Q: What does r2SCAN+rVV10 give for monoclinic Ba2GeSe4 [P2_1/m] (T/K = 300)?
A: The median free path (heat carriers) is 13 nm, the median speed (heat carriers) is 1.7 km/s and the median lifetime (heat carriers) is 6.9 ps.

Q: What does r2SCAN give for monoclinic LiDyP4O12 [C2/c] (T/K = 300)?
A: The median free path (heat carriers) is 25 nm, the median speed (heat carriers) is 3.0 km/s and the median lifetime (heat carriers) is 8.4 ps.